Computed values

Formula; Symmetry; Case; Theory; Remark; Result
Mg2 N3 Ta1; C2/m, #12; point defect Mo_Ta, 1 of 6 replaced; HSE06; doubtful: differences from other cells or methods may come from unequal k-meshes, smearings or other settings; maximum site-projected spin moment 0.548 μ_B
Ca2Ag2Al3Ga3; C2; -; PET-MAD-S 1.6 (machine-learned potential); -; average volume per atom 19.9 A^3/atom
Ga3 Ge1 Sc4; Pmm2, #25; point defect V_Sc⁰ (next to 6 Ga and 1 Ge), 32-atom supercell, elemental reference states; LDA; doubtful: it includes the strain energy of another functional's geometry; defect formation energy 3.46 eV
Ag2 La4 O1; I4/mmm, #139; -; MACE-MPA-0 (machine-learned potential); -; formation energy per atom -0.94 eV per atom
ordered Mg₀.₂Zn₀.₈Pt (110); P4/mmm, #123; 8.1 Å thick; r²SCAN+SOC; -; vacuum work function 4.57 eV
ordered Ta₀.₈Nb₀.₂Ir; P4/mmm, #123; -; vdW-DF-cx; -; density of states within about 0.2 eV of the Fermi energy 0.779 states/eV per atom
Au1 In1 Te2; -; point defect V_Au⁰ in a sheet, periodic cell with 32 atoms; vdW-DF-C09; doubtful; computed largest E_g near the Fermi energy 0.773 eV
Ag1 As1 Ca1 O4; I-4, #82; point defect Ag_As⁰, periodic cell with 28 atoms; GW (G₀W₀@r²SCAN); -; computed gap between the highest occupied and lowest unoccupied levels 1.614 eV
N8 Nb3 Ti4 V1; Cm, #8; point defect Zr_Ti (site 3 of 4), 1 of 12 replaced; GGA-PBEsol; -; density of states within about 0.4 eV of the Fermi energy 0.451 states/eV per atom
niggliite (PtSn); -; point defect Na_Sn, 1 of 16 replaced; HSE06; -; substitution energy E_sub 1.11 eV
Al1 Mg1 Pt6; P4/mmm, #123; point defect V_Pt⁰ (next to 4 Mg and 8 Pt), 32-atom supercell, elemental reference states; r²SCAN; -; defect formation energy 1.98 eV
Ni4 Pd4 Pt1; I4/mmm, #139; -; LDA; -; "density of states within about 0.4 eV of the Fermi energy 1.565 states/eV per atom; spin polarisation near the Fermi level -49.19 %; maximum site-projected spin moment 0.773 μ_B"